Within DFT-PBEsol, a single Pt adatom on Mo(110) under 3% of biaxial tension (remark: not checked against measurements) is found to have a ΔE_hop, easy direction of 0.568 eV.

Within HSE06 on r2SCAN geometries, an O atom (bonded to 3 Ga at 1.81 to 1.88 Å) in amorphous Ga-Zn mixed oxide with a molar Ga-to-Zn ratio of 2:1 (defect-free, quenched sample 4) (remark: such values missed their lab check; a learned potential made the glass) is found to have a C_Q(¹⁷O) of 5.26 MHz.

heavily doped GaP (F-43m) with 3.12% substitution of Ga by Sc ([Sc] = 7.7×10²⁰ cm⁻³) (periodic array of neutral dopants, at the undoped r2SCAN lattice, no spin-orbit coupling) was studied in HSE06 on r2SCAN geometries (remark: not checked against measurements), where its height of the L valley above the bottom of the conduction band in the pure host equals 0.240 eV, its doping-induced change in the conduction valley offset EL − Ec equals 0.075 eV and its CBM-referenced Gamma-valley energy of the dopant-free host equals 0.508 eV.

Within DD-r2SCAN, the S_{O}–V_{O} complex in wurtzite ZnO [P63mc, no. 186] (net spin 1 μB at charge +1 and 0 μB at charge 0) (remark: one charge is never the lowest (negative U); such values missed their lab check) is found to have an emission FWHM at 0 K for hole capture in charge state 0 of 0.39 eV.

W5Si3 [I4/mcm, no. 140] (W5Si3-type structure, in shear on (010) along [001], other stresses relaxed) was studied in DFT-r2SCAN, where its lowest Γ-point optical mode frequency at a shear strain of 21% (imaginary frequencies given as negative) equals 2.21 THz.

An ordered monolayer of the phosphonic acid C4H11O3P (R-PO(OH)2 → RPO3* + H2, R = butyl) on bare Pt(111) (4.28 molecules per nm², 2 per cell) was studied in r2SCAN+rVV10 on rev-vdW-DF2 geometries (remark: not checked against measurements), where its per-molecule reaction energy ΔEr (from the uncoated surface and gaseous reactant, ΔEr < 0 favorable) equals -0.33 eV and its work function of the surface without the monolayer equals 5.84 eV.

Within DFT-r2SCAN, an In atom (bonded to 5 O at 2.07 to 2.24 Å) in amorphous In-Zn mixed oxide with a molar In-to-Zn ratio of 1:1 (defect-free, quenched sample 6) (remark: such values missed their lab check, which had only other elements; a learned potential made the glass) is found to have a QCC C_Q for In-115 of -167 MHz and a ηQ of 0.86.

Within ωB97X-D3(BJ), the gas-phase ligand exchange Ta(CH3)3Cl2 + SiCl(CH3)3 → Ta(CH3)2Cl3 + Si(CH3)4 is found to have a length of the first reactant's tantalum–carbon bond undergoing reaction of 2.14 Å, a Mayer bond order of the reacting Ta-C bond in the first reactant of 1.10, a Ta Hirshfeld charge (first reactant) of 0.68 e, an internuclear distance of the reacting Si–Cl bond in the second reactant of 2.08 Å, a Mayer bond order of the reacting Si-Cl bond in the second reactant of 1.09 and a silicon partial charge in reactant 2 (Hirshfeld scheme) of 0.39 e.